Ta2N (space group P-31m), H interstitial migration, tunnelling ignored, direction of most rapid transport, along the (001) planes, exposed to 1 bar of H2 gas, dilute limit assumed, formation of compounds disregarded by PBEsol + harmonic transition-state theory on rescaled r2SCAN geometries and vibrations (remark: not checked against measurements; reaching this path from the most stable site may cost more) → log10 of the permeability in atoms/(m s) (100 °C) 10.0, log10 of the permeability in atoms/(m s) (400 °C) 13.9, log10 of the permeability in atoms/(m s) (800 °C) 15.7
Rh (space group Fm-3m), Cl migration by the interstitial mechanism, under 1 bar each of HCl and H2, as if the solution stayed dilute and no compound formed by r2SCAN+rVV10 + harmonic transition-state theory on rescaled r2SCAN geometries and vibrations (remark: not checked against measurements; the small cell strains the interstitial, raising its energy; the small cell strains the saddle, raising its energy) → log10 of the permeability in atoms/(m s) (100 °C) -85.5, log10 of the permeability in atoms/(m s) (400 °C) -39.8, log10 of the permeability in atoms/(m s) (800 °C) -18.5
RhSi (space group Pnma), N interstitial migration, fastest direction: [010], at 1 bar NH3 and 1 bar H2, dilute limit, compound formation neglected by r2SCAN + harmonic transition-state theory (remark: not checked against measurements) → log10 of the permeability in atoms/(m s) (100 °C) -25.6, log10 of the permeability in atoms/(m s) (400 °C) -3.8, log10 of the permeability in atoms/(m s) (800 °C) 6.5
ZrSi2 (space group Cmcm), H interstitial migration, tunneling neglected, along the fastest direction [100], p(H2) = 1 bar, assuming a dilute solution and no compound formation by r2SCAN+rVV10 + harmonic transition-state theory on rescaled r2SCAN geometries and vibrations (remark: not checked against measurements) → log10 of the permeability in atoms/(m s) (100 °C) 1.9, log10 of the permeability in atoms/(m s) (400 °C) 9.7, log10 of the permeability in atoms/(m s) (800 °C) 13.4
Ni3Si (space group Pm-3m), N migration by the interstitial mechanism, under 1 bar each of NH3 and H2, as if the solution stayed dilute and no compound formed by r2SCAN + harmonic transition-state theory (remark: not checked against measurements; reaching this path from the most stable site may cost more) → log10 of the permeability in atoms/(m s) (100 °C) -28.1, log10 of the permeability in atoms/(m s) (400 °C) -5.0, log10 of the permeability in atoms/(m s) (800 °C) 5.9
Cu (space group Fm-3m), B migration by the interstitial mechanism, under 1 bar each of B2H6 and H2, as if the solution stayed dilute and no compound formed by r2SCAN + harmonic transition-state theory (remark: this method missed its lab check on diffusivities) → log10 of the permeability in atoms/(m s) (100 °C) -6.3, log10 of the permeability in atoms/(m s) (400 °C) 9.2, log10 of the permeability in atoms/(m s) (800 °C) 16.5
W (space group Im-3m), C interstitial migration, p(CH4) = p(H2) = 1 bar, assuming a dilute solution and no compound formation by RPBE + harmonic transition-state theory on rescaled r2SCAN geometries and vibrations (remark: the same calculation in r2SCAN missed its lab check on diffusivities) → log10 of the permeability in atoms/(m s) (100 °C) -31.6, log10 of the permeability in atoms/(m s) (400 °C) -5.2, log10 of the permeability in atoms/(m s) (800 °C) 7.3
Ir (space group Fm-3m), Br interstitial migration, p(HBr) = p(H2) = 1 bar, assuming a dilute solution and no compound formation by r2SCAN+rVV10 + harmonic transition-state theory on rescaled r2SCAN geometries and vibrations (remark: not checked against measurements; the small cell strains the interstitial, raising its energy; the small cell strains the saddle, raising its energy) → log10 of the permeability in atoms/(m s) (100 °C) -157.8, log10 of the permeability in atoms/(m s) (400 °C) -79.8, log10 of the permeability in atoms/(m s) (800 °C) -43.6
MoN (space group Pnma), H interstitial migration, tunneling neglected, along the fastest direction [010], p(H2) = 1 bar, assuming a dilute solution and no compound formation by PBEsol + harmonic transition-state theory on rescaled r2SCAN geometries and vibrations (remark: not checked against measurements; the defect's cell may have distorted, which slightly raises its energy) → log10 of the permeability in atoms/(m s) (100 °C) -21.4, log10 of the permeability in atoms/(m s) (400 °C) -3.2, log10 of the permeability in atoms/(m s) (800 °C) 5.2
CuAl2 (space group I4/mcm), F migration by the interstitial mechanism, in the fastest direction, along [001], under 1 bar each of HF and H2, as if the solution stayed dilute and no compound formed by r2SCAN + harmonic transition-state theory (remark: not checked against measurements) → log10 of the permeability in atoms/(m s) (800 °C) 18.5
ZrN (space group Fm-3m), C interstitial migration, at rest C takes a site of N and pushes that atom out, under 1 bar each of CH4 and H2, as if the solution stayed dilute and no compound formed by RPBE + harmonic transition-state theory on rescaled r2SCAN geometries and vibrations (remark: not checked against measurements) → log10 of the permeability in atoms/(m s) (100 °C) -67.1, log10 of the permeability in atoms/(m s) (400 °C) -24.8, log10 of the permeability in atoms/(m s) (800 °C) -4.9
TiC (space group Fm-3m), B interstitial migration, p(B2H6) = p(H2) = 1 bar, assuming a dilute solution and no compound formation by PBEsol + harmonic transition-state theory on rescaled r2SCAN geometries and vibrations (remark: not checked against measurements) → log10 of the permeability in atoms/(m s) (100 °C) -15.1, log10 of the permeability in atoms/(m s) (400 °C) 3.9, log10 of the permeability in atoms/(m s) (800 °C) 12.8
AlNi (space group Pm-3m), P interstitial migration, p(PH3) = p(H2) = 1 bar, assuming a dilute solution and no compound formation by r2SCAN+rVV10 + harmonic transition-state theory on rescaled r2SCAN geometries and vibrations (remark: not checked against measurements) → log10 of the permeability in atoms/(m s) (100 °C) -34.5, log10 of the permeability in atoms/(m s) (400 °C) -8.8, log10 of the permeability in atoms/(m s) (800 °C) 3.2
AlOs (space group Pm-3m), H interstitial migration, without tunneling correction, p(H2) = 1 bar, dilute limit assumed, compound formation ignored by PBEsol + harmonic transition-state theory on rescaled r2SCAN geometries and vibrations (remark: not checked against measurements) → log10 of the permeability in atoms/(m s) (100 °C) 9.9, log10 of the permeability in atoms/(m s) (400 °C) 14.2, log10 of the permeability in atoms/(m s) (800 °C) 16.1
Al2Pt (space group Fm-3m), H interstitial migration, without tunneling correction, p(H2) = 1 bar, dilute limit assumed, compound formation ignored by r2SCAN + harmonic transition-state theory (remark: not checked against measurements; the saddle has a very soft mode, so its vibrations are rough) → log10 of the permeability in atoms/(m s) (100 °C) 7.9, log10 of the permeability in atoms/(m s) (400 °C) 13.2, log10 of the permeability in atoms/(m s) (800 °C) 15.7
AlNi3 (space group Pm-3m), O interstitial migration, p(H2O) = p(H2) = 1 bar, assuming a dilute solution and no compound formation by r2SCAN+rVV10 + harmonic transition-state theory on rescaled r2SCAN geometries and vibrations (remark: not checked against measurements; run without spin, though r2SCAN would give the crystal moments) → log10 of the permeability in atoms/(m s) (100 °C) -16.2, log10 of the permeability in atoms/(m s) (400 °C) 0.1, log10 of the permeability in atoms/(m s) (800 °C) 7.8
TiSi2 (space group Fddd), Br interstitial migration, stable configuration: substitutional Br plus the Si it ejects, parallel to [001], the direction of highest diffusivity, shortest cell edge a, longest c, in 1 bar Br2, treated as a dilute solid solution with no compound phases forming by PBEsol + harmonic transition-state theory on rescaled r2SCAN geometries and vibrations (remark: not checked against measurements; the small cell strains the saddle, raising its energy) → log10 of the permeability in atoms/(m s) (100 °C) -64.7, log10 of the permeability in atoms/(m s) (400 °C) -28.2, log10 of the permeability in atoms/(m s) (800 °C) -11.2
Al (space group Fm-3m), O interstitial migration, p(H2O) = p(H2) = 1 bar, assuming a dilute solution and no compound formation by RPBE + harmonic transition-state theory on rescaled r2SCAN geometries and vibrations (remark: the same calculation in r2SCAN missed its lab check on diffusivities; beyond the dilute limit, so only a formal value) → log10 of the permeability in atoms/(m s) (100 °C) 17.0, log10 of the permeability in atoms/(m s) (400 °C) 18.8, log10 of the permeability in atoms/(m s) (800 °C) 19.8
RuSi (space group Pm-3m), O interstitial migration, p(H2O) = p(H2) = 1 bar, assuming a dilute solution and no compound formation by PBEsol + harmonic transition-state theory on rescaled r2SCAN geometries and vibrations (remark: not checked against measurements; reaching this path from the most stable site may cost more) → log10 of the permeability in atoms/(m s) (100 °C) -40.6, log10 of the permeability in atoms/(m s) (400 °C) -13.4, log10 of the permeability in atoms/(m s) (800 °C) -0.6
TiN (space group Fm-3m), I interstitial migration, at rest I takes a site of N and pushes that atom out, under 1 bar each of HI and H2, as if the solution stayed dilute and no compound formed by PBEsol + harmonic transition-state theory on rescaled r2SCAN geometries and vibrations (remark: not checked against measurements; the small cell strains the interstitial, raising its energy; the small cell strains the saddle, raising its energy; a lower path may have been missed) → log10 of the permeability in atoms/(m s) (100 °C) -230.8, log10 of the permeability in atoms/(m s) (400 °C) -120.3, log10 of the permeability in atoms/(m s) (800 °C) -69.0
Ti2N (space group P42/mnm), O interstitial migration, fastest diffusion direction [001], 1 bar O2, dilute limit assumed, compound formation neglected by r2SCAN+rVV10 + harmonic transition-state theory on rescaled r2SCAN geometries and vibrations (remark: not checked against measurements; one saddle of the network is mostly a move of host atoms, with an assumed prefactor; beyond the dilute limit, so only a formal value) → log10 of the permeability in atoms/(m s) (100 °C) 70.3, log10 of the permeability in atoms/(m s) (400 °C) 46.7, log10 of the permeability in atoms/(m s) (800 °C) 35.9
TiAl (space group P4/mmm), S migration by the interstitial mechanism, in the fastest direction, along [001], under 1 bar of S2, as if the solution stayed dilute and no compound formed by r2SCAN+rVV10 + harmonic transition-state theory on rescaled r2SCAN geometries and vibrations (remark: not checked against measurements; run without spin, though r2SCAN would give the crystal moments; beyond the dilute limit, so only a formal value) → log10 of the permeability in atoms/(m s) (100 °C) -4.8
Al3Ru2 (space group I4/mmm), Cl interstitial migration, (001) in-plane, fastest direction overall, Cl2 gas at 1 bar, extrapolated from infinite dilution assuming no compound forms by PBEsol + harmonic transition-state theory on rescaled r2SCAN geometries and vibrations (remark: not checked against measurements; reaching this path from the most stable site may cost more) → log10 of the permeability in atoms/(m s) (100 °C) -57.2, log10 of the permeability in atoms/(m s) (400 °C) -24.0, log10 of the permeability in atoms/(m s) (800 °C) -8.6
V (space group Im-3m), O migration by the interstitial mechanism, under 1 bar each of H2O and H2, as if the solution stayed dilute and no compound formed by PBEsol + harmonic transition-state theory on rescaled r2SCAN geometries and vibrations (remark: the same calculation in r2SCAN missed its lab check on diffusivities; run without spin, though r2SCAN would give the crystal moments; beyond the dilute limit, so only a formal value) → log10 of the permeability in atoms/(m s) (100 °C) 31.4, log10 of the permeability in atoms/(m s) (400 °C) 26.5, log10 of the permeability in atoms/(m s) (800 °C) 24.4